compound  system  theory  remark  result
aqueous cleavage of the Si-O bond of Si(OH)F2-OSiH3 (a cluster model of SiO2) by water (helped by acetic acid)  3 further explicit waters, etchant at 1 mol/L, associative path  r2SCAN-D4/SMD//B3LYP-D4  this method missed its lab check  Gibbs energy of the reactant complex relative to the separated reactants (25 °C) 9.1 kJ/mol; Gibbs energy of the first transition state relative to the separated reactants (Si-O forms, 25 °C) 29.9 kJ/mol; Gibbs energy of the first intermediate relative to the separated reactants (adduct, 25 °C) 13.3 kJ/mol; Gibbs energy of the second transition state relative to the separated reactants (2 H transfers, 25 °C) 18.0 kJ/mol; Gibbs energy of the second intermediate relative to the separated reactants (adduct, 25 °C) 19.2 kJ/mol; Gibbs energy of the third transition state relative to the separated reactants (H transfer, 25 °C) 32.8 kJ/mol
aqueous In(OH)2(H2O)-NH2 + HBr reaction (In–N cleavage, InN cluster model)  3 further explicit waters, etchant at 1 mol/L, its parts already together, a path on which the metal first binds the new group  LC-ωPBE-D3(BJ)/SMD//B3LYP-D4  this method missed its lab check; includes the metal's uptake of water; the metal may hold too few waters  Gibbs energy of the reactant complex relative to the separated reactants (25 °C) -48.1 kJ/mol; Gibbs energy of the first transition state relative to the separated reactants (In-Br forms, 25 °C) -38.7 kJ/mol; Gibbs energy of the intermediate relative to the separated reactants (with the bond whole and a new group other than water on the metal, 25 °C) -65.7 kJ/mol; Gibbs energy of the second transition state relative to the separated reactants (In-N breaks, 25 °C) -21.9 kJ/mol; Gibbs energy of the product complex relative to the separated reactants (25 °C) -50.6 kJ/mol
attack of aqueous F⁻ that breaks the Si–Si bond of the SiGe cluster model SiH(GeH3)2-SiH3  3 further explicit waters, etchant at 1 mol/L, associative path  LC-ωPBE-D3(BJ)/SMD//B3LYP-D4  this method missed its lab check  Gibbs energy of the reactant complex relative to the separated reactants (25 °C) 37.7 kJ/mol; Gibbs energy of the first intermediate relative to the separated reactants (adduct, 25 °C) 64.3 kJ/mol; Gibbs energy of the second intermediate relative to the separated reactants (with the bond broken and a new group on the center, 25 °C) 128.1 kJ/mol; Gibbs energy of the third transition state relative to the separated reactants (Si-O forms and H transfer, 25 °C) 132.6 kJ/mol; Gibbs energy of the product complex relative to the separated reactants (25 °C) 3.4 kJ/mol
wet-etch step in which aqueous HCl cleaves the Si-H bond on silicon (modeled as the cluster Si(SiH3)3-H)  3 further explicit waters, etchant at 1 mol/L, its parts already together, direct path with no adduct  PBE0-D3(BJ)/SMD//B3LYP-D4  this method missed its lab check  Gibbs energy of the reactant complex relative to the separated reactants (25 °C) 31.3 kJ/mol; Gibbs energy of the transition state relative to the separated reactants (Si-Cl forms, Si-H breaks and H transfer, 25 °C) 97.3 kJ/mol; Gibbs energy of the product complex relative to the separated reactants (25 °C) 6.5 kJ/mol
aqueous Zr(OH)3-OZr(OH)3 + HBr reaction (Zr–O cleavage, ZrO2 cluster model)  3 further explicit waters, etchant at 1 mol/L, its parts already together, a path on which the metal first binds the new group  LC-ωPBE-D3(BJ)/SMD//B3LYP-D4  this method missed its lab check; includes the metal's uptake of water; the metal may hold too few waters; forms with a further bridge, which can be much lower, were left out  Gibbs energy of the reactant complex relative to the separated reactants (25 °C) -96.9 kJ/mol; Gibbs energy of the first transition state relative to the separated reactants (Zr-Br forms, 25 °C) -71.3 kJ/mol; Gibbs energy of the intermediate relative to the separated reactants (with the bond whole and a new group other than water on the metal, 25 °C) -114.7 kJ/mol; Gibbs energy of the second transition state relative to the separated reactants (Zr-O breaks, 25 °C) -62.7 kJ/mol; Gibbs energy of the product complex relative to the separated reactants (25 °C) -74.8 kJ/mol
oxidative attack of aqueous H2O2, together with HCl, on the Ge–Si bond of the SiGe model cluster Ge(SiH3)(OH)2-SiH3  3 further explicit waters, etchant at 1 mol/L, its parts already together, multistep oxidation  LC-ωPBE-D3(BJ)/SMD//B3LYP-D4  this method missed its lab check  Gibbs energy of the reactant complex relative to the separated reactants (25 °C) -0.4 kJ/mol; Gibbs energy of the first transition state relative to the separated reactants (Si-O forms, Ge-Si breaks and 2 H transfers, 25 °C) 93.5 kJ/mol; Gibbs energy of the intermediate relative to the separated reactants (with the bond broken and nothing in its place, 25 °C) 32.1 kJ/mol; Gibbs energy of the second transition state relative to the separated reactants (Ge-O forms, O-O breaks and 2 H transfers, 25 °C) 112.2 kJ/mol; Gibbs energy of the product complex relative to the separated reactants (25 °C) -440.9 kJ/mol
the aqueous cleavage of the Hf-O bond of Hf(OH)3-OHf(OH)3 (a cluster model of HfO2) by water  3 further explicit waters, in pure water, hydrolysis  ωB97M-V/SMD//B3LYP-D4  this method missed its lab check; includes the metal's uptake of water; the metal may hold too few waters; forms with a further bridge, which can be much lower, were left out  Gibbs energy of the reactant complex relative to the separated reactants (25 °C) -113.4 kJ/mol; Gibbs energy of the transition state relative to the separated reactants (Hf-O breaks, 25 °C) -47.6 kJ/mol; Gibbs energy of the product complex relative to the separated reactants (25 °C) -67.6 kJ/mol
Ge–Si bond oxidation in Ge(GeH3)2(OH)-SiH3 (SiGe cluster model) by aqueous H2O2  3 further explicit waters, etchant at 1 mol/L, multistep oxidation  ωB97M-V/C-PCM//B3LYP-D4  this method missed its lab check  Gibbs energy of the reactant complex relative to the separated reactants (25 °C) 23.1 kJ/mol; Gibbs energy of the first transition state relative to the separated reactants (Si-O forms and 2 H transfers, 25 °C) 89.3 kJ/mol; Gibbs energy of the intermediate relative to the separated reactants (with the bond whole, 25 °C) 46.3 kJ/mol; Gibbs energy of the second transition state relative to the separated reactants (Ge-O forms, Ge-Si breaks, O-O breaks and 2 H transfers, 25 °C) 92.8 kJ/mol; Gibbs energy of the product complex relative to the separated reactants (25 °C) -425.1 kJ/mol